crystal, system, functional, remark, result
the reaction cyclo[CH(O)CHCHCHCH]* + O* → cyclo[CCHCH(O)CHCH]* + OH* on Ir(100), -, rev-vdW-DF2, not checked against measurements, reaction energy (each species adsorbed separately) 0.27 eV
surface step SiI2OCH(CH2N(CH3)2)(CH3)* → dmap* + SiI2* on the Ni/Si-terminated NiSi(010) surface (axes b < a < c), dmap: 1-dimethylamino-2-propoxide, optB88-vdW//rev-vdW-DF2, not checked against measurements; the surface itself rearranges, reaction energy (each species adsorbed separately) -0.59 eV
cyclo[C(O)CH2CH2CHCHCH2CH2CH](ads) + O(ads) → cyclo[C(O)CH2CH2CCHCH2CH2CH](ads) + OH(ads) on Pt(111), -, RPBE//rev-vdW-DF2, not checked against measurements, reaction energy (each species adsorbed separately) 0.05 eV
the reaction HCOOH* → COOH* + H* on Rh(111) precovered with 1.9 (Cp) per nm², 1.57 nm² cell, optB88-vdW//rev-vdW-DF2, not checked against measurements; an adsorbed state may be short-lived, reaction energy (each species adsorbed separately) -0.63 eV
"hydroxylated α-cristobalite SiO2(101) (single silanols, 4.9 OH/nm²)", "reaction O-SiH(NMe2)2* + OH → O-SiH(NMe2)(NMeCH2)* + H2O (hydrogen abstraction by a radical; following O-H* + SiH(NMe2)3 → O-SiH(NMe2)2* + HNMe2; the grafted Si is bonded to one O of the surface), 1.63 nm² cell", HSE06-D3(BJ)//r2SCAN+rVV10 with a ωB97M-V cluster correction, not checked against measurements, "reaction energy (from the separated reactants to the separated products) -1.10 eV; reaction energy (from the separated reactants to the adsorbed products, before desorption) -1.80 eV; desorption energy of the gaseous product 0.70 eV"
the reaction HI* → H* + I* on Si-terminated TaSi2(10-12) precovered with 7.9 Si per nm², 1.53 nm² cell, RPBE//rev-vdW-DF2, not checked against measurements; the surface itself rearranges, reaction energy (each species adsorbed separately) -1.04 eV
"Ge(100)-(2×1), with one H on each dimer atom", "reaction Ge-H* + AlCl3 → Ge-AlCl2* + HCl (ligand exchange on a hydrogen-ended surface), 1.28 nm² cell", ωB97M-V//r2SCAN+rVV10, not checked against measurements; other bonds change too, "reaction energy (from the separated reactants to the separated products) 0.75 eV; reaction energy (from the separated reactants to the adsorbed products, before desorption) 0.30 eV; desorption energy of the gaseous product 0.46 eV"
diamond(001)-2×1 with H on all other surface sites, "reaction SiH3* → SiH2* + H* (decomposition of an adsorbed fragment; the group's H moves to a surface C atom that is bonded to its site) at the two atoms of one dimer (C-SiH3 and bare C), 1.01 nm² cell", r2SCAN+rVV10, not checked against measurements, reaction energy -0.56 eV
reaction cyclo[C(CHC)CCHCHCH]* → cyclo[C(CH)CCHCHCH]* + C* on Al-terminated Ni2Al3(10-11), -, RPBE//rev-vdW-DF2, not checked against measurements, reaction energy (each species adsorbed separately) -0.15 eV
the reaction NH2* + O* → NH* + OH* on Si-terminated ZrSi2(021) (axes c < a < b), -, r2SCAN+rVV10//rev-vdW-DF2, not checked against measurements, reaction energy (each species adsorbed separately) 0.52 eV
C2H2* → 2 CH* on the Si-terminated HfSi(210) surface (b < c < a), -, r2SCAN+rVV10//rev-vdW-DF2, not checked against measurements, reaction energy (each species adsorbed separately) -0.04 eV
fluorinated β-Ga2O3 (010) surface with an F coverage of 11.6 nm⁻², "ligand transfer F* + SiH2Cl2 → Cl* + SiH2FCl, which hands Cl to a top Ga atom (originally bonded to 3 F and 2 O), 1.37 nm² cell", RPBE//r2SCAN+rVV10, "not checked against measurements; the ligand ends on another atom; the surface is metastable, as it has a lower form", reaction energy (from the separated reactants to the separated products) -0.58 eV; desorption energy of the gaseous product -0.61 eV
reaction Al(MeCp)I* → Al(MeCp)* + I* on Al-terminated D023-ZrAl3(110), -, r2SCAN+rVV10//rev-vdW-DF2, this method puts whole depositions too far uphill, reaction energy (each species adsorbed separately) -0.23 eV
HI* decomposition into H* and I* on the Si-terminated (112) surface of the tetragonal polymorph of MoSi2 precovered with 6.5 I atoms per nm², 1.24 nm² cell, optB88-vdW//rev-vdW-DF2, "not checked against measurements; the surface itself rearranges; the layer rearranges into a lower form than its reference; the layer rearranges into a higher form than its reference, and a lower one may exist; the layer has a lower arrangement that the search missed", reaction energy (each species adsorbed separately) -0.42 eV
H-covered 4H-SiC(11-20), "reaction Cl(g) + H* → HCl(g) (abstraction by a radical) at a surface Si atom, 1.07 nm² cell", RPBE//r2SCAN+rVV10, not checked against measurements; other bonds change too, "reaction energy (from the separated reactants to the separated products) -0.79 eV; reaction energy (from the separated reactants to the adsorbed products, before desorption) -0.89 eV; desorption energy of the gaseous product 0.10 eV"
the reaction HCOOH* → HCO* + OH* on Mo(110) precovered with 6.2 O per nm², 1.12 nm² cell, rev-vdW-DF2, not checked against measurements, reaction energy (each species adsorbed separately) -1.32 eV
the reaction CH2CC* → CHCC* + H* on Al/Ru-terminated RuAl(110), -, r2SCAN+rVV10//rev-vdW-DF2, not checked against measurements; the slab's lower magnetic state isn't used, reaction energy (each species adsorbed separately) -0.34 eV
amorphous SiOCN network in which 11% of the atoms are hydrogen (simulation cell Si40O40N18C10H14), "reaction Si-C + H2S → Si-SH + H-C of one molecule with one Si-C bond, at one 2.03 Å bond picked for a low transition state, with the attacked Si bonded to 1 O, 1 N and 2 C, and the leaving C to 4 Si at angles of 99°, 115° and 116° to the bond", PBE0-D3(BJ) on r2SCAN+rVV10 geometries, the same calculation in r2SCAN+rVV10 missed its lab check on reaction energies; the glass is a bond-switching model, "reaction energy (from the free gas and the empty glass, negative if favourable) 0.16 eV"
a-Nb2O5, "reaction Nb-O + HCl → Nb-Cl + H-O of one molecule with one Nb-O bond, at one 1.87 Å bond picked for a low product, with the attacked Nb bonded to 5 O, and the leaving O to 2 Nb at an angle of 111° to the bond", r2SCAN on r2SCAN+rVV10 geometries, the same calculation in r2SCAN+rVV10 missed its lab check on reaction energies; a learned potential made the glass; other bonds change too; the search is unsure in glasses with a metal; the molecule splits at another bond first; the attacked bond doesn't fully break, "reaction energy (from the free gas and the empty glass, negative if favourable) -0.63 eV"
decomposition of SiI3CH3* into SiI2CH3* and I* over Si/Ti-terminated TiSi2(131) in the C54 phase (lattice constants ordered a < b < c), -, RPBE//rev-vdW-DF2, not checked against measurements; an adsorbate has partly split, reaction energy (each species adsorbed separately) -1.43 eV
the reaction Ti(cyclo[CCHCHCHCH])* → Ti* + cyclo[CCHCHCHCH]* on Al-terminated γ-TiAl(110) precovered with 15.3 Al per nm², 1.37 nm² cell, optB88-vdW//rev-vdW-DF2, "this method puts whole depositions too far uphill; the surface itself rearranges; the layer rearranges into a higher form than its reference, and a lower one may exist", reaction energy (each species adsorbed separately) 2.27 eV
Cu(CH3NC(CH2)NCH3)(ads) → Cu(ads) + CH3NC(CH2)NCH3(ads) on θ-CuAl2(101) (Al/Cu-terminated), -, r2SCAN+rVV10//rev-vdW-DF2, this method puts whole depositions too far uphill, reaction energy (each species adsorbed separately) 0.08 eV
dissociation of adsorbed Si3H8 into adsorbed SiH3SiH2SiH2 and H on CO-precovered Co/Si-terminated CoSi(100) (3.4 CO/nm²), 1.17 nm² cell, optB88-vdW//rev-vdW-DF2, not checked against measurements; it may split as it lands; an adsorbate has partly split, reaction energy (each species adsorbed separately) -0.56 eV
CH2CCH(ads) → CHCCH(ads) + H(ads) on TiN(100) with mixed N/Ti termination, -, RPBE//rev-vdW-DF2, not checked against measurements, reaction energy (each species adsorbed separately) 1.33 eV